1. Ta2NiS5 (space group Cmcm), r²SCAN geometry, a < b < c setting: DFT-r2SCAN (remark: without dispersion, so weakly bound layers or chains may lie too far apart; its Fermi surface is small, so slight doping could change this greatly; it has a gap, or nearly one, in some functional, so may be no metal) ballistic conductance per unit area across the (111) plane 0.0352 ×10¹⁵ S/m²
2. hexagonal TiB2, geometry optimized at the r²SCAN level: DFT-PBEsol ballistic conductance per unit area across the (0001) plane 0.289 ×10¹⁵ S/m², ballistic conductance per unit area across the (10-10) plane 0.343 ×10¹⁵ S/m², ballistic conductance per unit area across the (11-20) plane 0.345 ×10¹⁵ S/m², ballistic conductance per unit area across the (10-11) plane 0.326 ×10¹⁵ S/m²